## cubic VCu3Se4 in #215, Cu-site Tb
HSE06 results
remark: 4f levels left out
(+1/+2) thermodynamic transition level above the valence band edge: 0.04 eV
(+1/+2) thermodynamic transition level below the conduction band edge: 1.69 eV
(0/+1) thermodynamic transition level above the valence band edge: 0.57 eV
donor ionization energy (0/+1): 1.16 eV
acceptor ionization energy (-1/0): 1.15 eV
(-1/0) thermodynamic transition level below the conduction band edge: 0.58 eV

## α-quartz SiO2 in P3221, C on O's site next to C on O's site
PBE0 results
remark: C_O–C_O(-2) has rearranged away from the named sites
(-2/-1) thermodynamic transition level above the valence band edge: 7.64 eV

## BaCaMgAsP in Cmc21, K on Ba's site
HSE06 results
acceptor ionization energy (-1/0): 0.02 eV
(-1/0) thermodynamic transition level below the conduction band edge: 1.29 eV

## HfZrO₄ (hafnium zirconate) in Pc, (Mg_Hf–W_Hf) defect complex, modeled as an ordered alloy
HSE06 results
remark: the host may rearrange around Mg_Hf–W_Hf(+3); the host may rearrange around Mg_Hf–W_Hf(+2)
(+2/+3) thermodynamic transition level above the valence band edge: 0.57 eV
(+2/+3) thermodynamic transition level below the conduction band edge: 5.01 eV